Sn3Ge3Si8 in R3m, #160, neutral Va_Sn defect (site 1 of 3), cell size N_atoms = 42 by r²SCAN -> maximum host-atom displacement Δr_max 2.433 Å
InMnF3 in Ama2, #40, (100) slab, 6.1 Å thick film by BEEF-vdW (remark: not the ground state) -> valence band maximum below the vacuum level 5.4 eV